We ran DFT (r2SCAN) on orthorhombic CuMg₂P₂N₅ (Cmc2₁) and found that its heat of formation is -0.79 eV atom⁻¹.
We ran r2SCAN+rVV10 on monoclinic OsAs₄ (P2₁/c) and found that its average volume per atom is 18.7 Å3/atom.
We ran DFT (r2SCAN) on tetragonal YCo₂Si₂(103) (I4/mmm) (non-spin-polarized) and found that its work function φ is 4.12 eV.
We ran r2SCAN+U+rVV10 on monoclinic La₂NiHfO₆ (P2₁/c) and found that its smallest splitting between the lowest and next conduction bands near the conduction band minimum is 0.00 eV, its electron effective mass in the lightest direction is 10.38 m_e, its electron effective mass in the heaviest direction is 39.06 m_e, its abs(E_c↑ − E_c↓) is 0.00 eV, its energy of the next band above the CBM at the same k-point, relative to the CBM is 0.06 eV and its minimum energy spacing between the highest and second-highest valence bands near the band edge is 0.00 eV.